hexagonal rubidium hexafluoromanganate(IV), spin polarization neglected
functional: DFT-r2SCAN
total energy relative to the ferromagnetically initialized calculation: 3062 meV per Mn atom

LaMn₂GeSi (No. 107), spin polarization neglected
functional: DFT-r2SCAN
remark: doubtful: it includes the strain energy of another functional's geometry
total energy relative to the ferromagnetically initialized calculation: 698.4 meV per Mn atom

MnS₆F₂ (No. 12), spin polarization neglected
functional: DFT (LDA)
total energy relative to the ferromagnetically initialized calculation: 1036 meV per Mn atom

Ta₂MnS₂Se₄ (No. 156), spin polarization neglected
functional: r2SCAN+rVV10
remark: doubtful: it includes the strain energy of another functional's geometry
total energy relative to the ferromagnetically initialized calculation: 1211 meV per Mn atom

Cd₄MnPd₅ (No. 123), antiferromagnetic order between adjacent (110) planes
functional: DFT-PBEsol
remark: doubtful
total energy relative to the ferromagnetically initialized calculation: -111.4 meV per Mn atom

LaMnNP (No. 129), antiferromagnetic order between adjacent (110) planes
functional: rev-vdW-DF2+SOC
remark: doubtful: it includes the strain energy of another functional's geometry
total energy relative to the ferromagnetically initialized calculation: 23.73 meV per Mn atom

Li₂GaMnSe₄ (No. 10), spin polarization neglected
functional: N12
remark: doubtful: it includes the strain energy of another functional's geometry
total energy relative to the ferromagnetically initialized calculation: 614.2 meV per Mn atom

ZrMn₆AlIn₃Sn₂ (No. 187), spin polarization neglected
functional: DFT-r2SCAN
remark: doubtful: it includes the strain energy of another functional's geometry
total energy relative to the ferromagnetically initialized calculation: 766.0 meV per Mn atom

manganese(III) fluoride (No. 221), antiferromagnetic order between adjacent (110) planes
functional: OFR2
remark: doubtful: it includes the strain energy of another functional's geometry
total energy relative to the ferromagnetically initialized calculation: 230.8 meV per Mn atom

Na2HgMnCl6 (R3), no spin
functional: DFT-PBEsol
total energy relative to the ferromagnetically initialized calculation: 1892 meV per Mn atom

MnGeSe₄ (No. 12), spin polarization neglected
functional: DFT (LDA)
remark: doubtful: it includes the strain energy of another functional's geometry
total energy relative to the ferromagnetically initialized calculation: 297.7 meV per Mn atom

MnPdPtO₆ (No. 163), antiferromagnetic order between adjacent (0001) planes
functional: revPBE0
remark: doubtful: it includes the strain energy of another functional's geometry
total energy relative to the ferromagnetically initialized calculation: 1.24 meV per Mn atom

ZnMn₂SnO₆ (No. 146), antiferromagnetic order between adjacent (0001) planes
functional: DFT-HSE06
remark: doubtful: it includes the strain energy of another functional's geometry
total energy relative to the ferromagnetically initialized calculation: -6.54 meV per Mn atom

ZnCdMnNbO₆ (No. 1), spin polarization neglected
functional: BLYP+U
remark: doubtful: it includes the strain energy of another functional's geometry
total energy relative to the ferromagnetically initialized calculation: 2927 meV per Mn atom

Mn₅B₆ (No. 65), spin polarization neglected
functional: PBEsol+SOC
remark: doubtful: it includes the strain energy of another functional's geometry
total energy relative to the ferromagnetically initialized calculation: 79.87 meV per Mn atom

Mn₂Pd₄SiGe (No. 38), antiferromagnetic order between adjacent (010) planes
functional: MS-B86bl
remark: doubtful: it includes the strain energy of another functional's geometry
total energy relative to the ferromagnetically initialized calculation: 10.67 meV per Mn atom

Mn2Ge (P63/mmc), no spin
functional: HSE12s
remark: doubtful: it includes the strain energy of another functional's geometry
total energy relative to the ferromagnetically initialized calculation: 2951 meV per Mn atom

BaMnCO₃F₂ (No. 176), antiferromagnetic order between adjacent (0001) planes
functional: DFT-HSE06
remark: doubtful: it includes the strain energy of another functional's geometry
total energy relative to the ferromagnetically initialized calculation: 0.19 meV per Mn atom

Y₂MnS₄ (No. 36), antiferromagnetic order between adjacent (001) planes
functional: TM
remark: doubtful: it includes the strain energy of another functional's geometry
total energy relative to the ferromagnetically initialized calculation: -3.24 meV per Mn atom

K₂AgMnBr₆ (No. 12), spin polarization neglected
functional: DFT-r2SCAN
total energy relative to the ferromagnetically initialized calculation: 3184 meV per Mn atom

MnGeTe₃ (No. 148), spin polarization neglected
functional: N12
remark: doubtful: it includes the strain energy of another functional's geometry
total energy relative to the ferromagnetically initialized calculation: 339.9 meV per Mn atom

HfMn2Ga5 (I4/mmm), no spin
functional: BEEF-vdW
remark: doubtful: it includes the strain energy of another functional's geometry
total energy relative to the ferromagnetically initialized calculation: 626.5 meV per Mn atom

MnPd₃Ag₄ (No. 71), spin polarization neglected
functional: LAK
remark: doubtful: it includes the strain energy of another functional's geometry
total energy relative to the ferromagnetically initialized calculation: 4111 meV per Mn atom

Sr2Mn2OSe2F2 (I4/mmm), no spin
functional: PBEsol+U
remark: doubtful: it includes the strain energy of another functional's geometry
total energy relative to the ferromagnetically initialized calculation: 3290 meV per Mn atom

Mn₂Pd₃Ag₄Au₂ (No. 12), spin polarization neglected
functional: SCAN+rVV10
remark: doubtful: it includes the strain energy of another functional's geometry
total energy relative to the ferromagnetically initialized calculation: 3190 meV per Mn atom

MgMnSn (No. 129), spin polarization neglected
functional: DFT-r2SCAN
remark: doubtful: it includes the strain energy of another functional's geometry
total energy relative to the ferromagnetically initialized calculation: 1307 meV per Mn atom

Ba2MnNbO6 (Fm-3m), spins alternating (001) planes
functional: AM05+SOC
remark: doubtful: it includes the strain energy of another functional's geometry
total energy relative to the ferromagnetically initialized calculation: -6.36 meV per Mn atom

ScMn₂Ga₅ (No. 139), antiferromagnetic order between adjacent (100) planes
functional: DFT-r2SCAN
remark: doubtful: it includes the strain energy of another functional's geometry
total energy relative to the ferromagnetically initialized calculation: 169.0 meV per Mn atom

Hf₄ZrMn₅ (No. 123), antiferromagnetic order between adjacent (110) planes
functional: DFT-r2SCAN
remark: doubtful: it includes the strain energy of another functional's geometry
total energy relative to the ferromagnetically initialized calculation: 47.80 meV per Mn atom

manganese tribromide (No. 148), antiferromagnetic order between adjacent (101̄0) planes
functional: vdW-DF-cx
remark: doubtful: it includes the strain energy of another functional's geometry
total energy relative to the ferromagnetically initialized calculation: -57.30 meV per Mn atom

Mn₂HfTeO₈ (No. 65), spin polarization neglected
functional: optB86b-vdW+U
remark: doubtful: it includes the strain energy of another functional's geometry
total energy relative to the ferromagnetically initialized calculation: 2706 meV per Mn atom

MnAu₅ (No. 59), spin polarization neglected
functional: DFT (LDA)
remark: doubtful: it includes the strain energy of another functional's geometry
total energy relative to the ferromagnetically initialized calculation: 1550 meV per Mn atom